{"formula": "a-HfO₂ (6.7 OH/nm²) bearing O-MoOF₃* from O-H* + MoOF₄ → O-MoOF₃* + HF", "case": "reaction MoOF3* + H2 → MoHF3(OH)*, 1.19 nm² supercell", "xc": "ωB97M-V//r2SCAN+rVV10", "remark": "not checked against measurements; one patch of a glass that a learned potential made; the precursor's own reaction is doubtful", "ΔE‡ (from the adsorbed state) [eV]": 2.17, "E_TS relative to the separated reactants [eV]": 2.08, "final-state energy with products adsorbed, relative to reactants at infinite separation [eV]": 0.54}
{"formula": "TiN(111) surface with a full O monolayer at bulk-continuation N sites, one in three O present as O-H", "case": "reaction Ru(C6H6)(chd) → Ru(C6H6)* + chd (Ru(C6H6)(chd) = (benzene)(1,3-cyclohexadiene)ruthenium), 0.93 nm² supercell", "xc": "r2SCAN+rVV10", "remark": "this method missed its lab check on barriers; crowded by its periodic images; its electronic state is in doubt", "ΔE‡ (from the adsorbed state) [eV]": 2.71, "E_TS relative to the separated reactants [eV]": 1.75}
{"formula": "amorphous SiO₂ with 4.1×10¹⁴ OH/cm²", "case": "reaction C2F3O2* + H2O → CF3COOH + OH* at a full inhibitor layer of CF3COOH (bound by CF3COOH + OH* → C2O2F3* + H2O; 3.4 per nm²), 1.45 nm² supercell", "xc": "optB88-vdW//r2SCAN+rVV10", "remark": "r2SCAN+rVV10 missed its lab check on layers' densities and losses; an unconfirmed saddle; one patch of a glass that a learned potential made; the slab has a lower form", "ΔE‡ (from the adsorbed state) [eV]": 0.74, "E_TS relative to the separated reactants [eV]": 0.16}
{"formula": "hydroxylated (0001) surface of wurtzite ZnO with 5.6 bridging OH groups per nm²", "case": "reaction O-H* + HfCp(NMe2)3 → O-Hf(C5H5)(NMe2)2* + HNMe2 (HfCp(NMe2)3 = (cyclopentadienyl)tris(dimethylamido)hafnium), 1.08 nm² supercell", "xc": "rev-vdW-DF2//r2SCAN+rVV10", "remark": "r2SCAN+rVV10 missed its lab check on barriers; a lower path may exist; a lower, reacted state exists; includes a rearrangement of the surface; other bonds change too; the adsorbed molecule has a nearly broken bond; the polar slab has an unscreened field", "ΔE‡ (from the adsorbed state) [eV]": 0.10}